{"formula": "Pb23Sn8VTe32", "sg": "Cm", "xc": "r2SCAN+rVV10", "calculated density [g/cm³]": 7.65, "energy relative to the most stable decomposition products [meV atom⁻¹]": 15, "cohesive energy Ec [eV per atom]": 3.30}
{"formula": "BaPtGe2", "sg": "Cmcm", "xc": "r²SCAN", "calculated density [g/cm³]": 8.48, "energy relative to the most stable decomposition products [meV atom⁻¹]": 39, "cohesive energy Ec [eV per atom]": 4.64, "Fermi-level density of states [per eV per atom]": 0.52}